MnP9F2 in P-3m1 / r²SCAN+rVV10 / density 2.67 g/cc / ΔE vs. competing phases 61 meV per atom / cohesive energy Ec 3.76 eV atom⁻¹
Si3B4O12 in P1, no. 1 / GGA-PBE / density 1.01 g/cc / cohesive energy Ec 6.55 eV atom⁻¹
NaCrGe2O6 pyroxene / GGA-PBE / density 4.41 g/cc / ΔE vs. competing phases 21 meV per atom / cohesive energy Ec 4.90 eV atom⁻¹
Ac2TlSb4 in P-4m2, no. 115 / r²SCAN+rVV10 / density 8.13 g/cc / cohesive energy Ec 3.84 eV atom⁻¹ / DOS at EF 0.488 per eV per atom
jadeite-type NaAlGe2O6 in C2/c / r²SCAN / density 4.38 g/cc / ΔE vs. competing phases -5 meV per atom / cohesive energy Ec 5.20 eV atom⁻¹
Cs3NiCl5 in P63/mcm, no. 193 / r²SCAN+U / density 3.71 g/cc / ΔE vs. competing phases 117 meV per atom
PaCoGe in C2/m / r²SCAN / density 11.00 g/cc / ΔE vs. competing phases -86 meV per atom / cohesive energy Ec 5.56 eV atom⁻¹ / DOS at EF 0.33 per eV per atom
Ac2FeAlO6 in P4/mmm, no. 123 / r²SCAN+U / density 8.70 g/cc / ΔE vs. competing phases 10 meV per atom